Within GGA-PBEsol, cubic PbTiO3 (Pm-3m) (started as Pm-3m) is found to have a total-energy difference E − E_I4/m of 3.00 meV/atom.

Within PET-MAD-S 1.6 (machine-learned potential), rhombohedral NiO2 (No. 166) (initial space group C2/m) (remark: doubtful: it includes the strain energy of another functional's geometry) is found to have a total-energy difference E − E_I4/m of -66.04 meV/atom.

orthorhombic CdO6Sr2W (No. 44) was studied in LDA (remark: doubtful: it includes the strain energy of another functional's geometry), where its total-energy difference E − E_I4/m equals 64.52 meV/atom.